Sr3YIr8 [R3m]
functional: r2SCAN
bulk modulus: 171 GPa